First-principles data

1. chalcopyrite AgInS2 in I-42d, +4.5% shear strain between [100] and [001]: HSE06 computed energy gap 1.5 eV [measured: unstrained AgInS2 (chalcopyrite, I-42d): band gap 1.87 eV (direct)]